| Formula | Case | Functional | Remark | XPS chemical shift of Hf 4f7/2 from the substrate component [eV] |
|---|---|---|---|---|
| OH-terminated m-HfO₂(1̄11) (terminal OH: 2.3 nm⁻², bridging OH: 2.3 nm⁻²) | surface Hf atom (bonded to 6 O, and to N of the adsorbate; 1.8 Å below the adsorbate-free surface's top heavy atom) beside the adsorbed product of the step O-Zr(C5H5)(NMe2)2* + H2O → O-Zr(C5H5)(NMe2)(OH)* + HNMe2 (earlier: ZrCp(NMe2)3 binds at O-H and loses NMe2 as HNMe2), surface coverage 0.76 nm⁻² | HSE06 ΔSCF on r2SCAN+rVV10 geometries | its lab check passed, but had no case like this; the product may have lower forms; less sure for a transition metal in a compound | 0.04 |